Computed values

Formula	Space group	Case	Functional	Remark	Result
cubic TaFe2	No. 227	vanadium-on-Ta substitution, site fraction 1/8	PBEsol	doubtful	unit-cell edge length a 6.672 angstrom; average bond length at the dopant site (16 nearest neighbors) 2.771 angstrom; change in cell volume per atom -1.576 %
monoclinic ZrPtS2Se2	No. 6	-	LDA	-	computed band-gap energy 0.40 eV
orthorhombic TaMn(100) surface	No. 65	6.4 Å thick film	PBE	-	magnetic moment 1.11 μB per atom
rhombohedral MoSeTe	No. 160	-	PBE+D3(BJ)	without LO-TO splitting	highest-frequency Γ mode without LO–TO splitting 316 cm^-1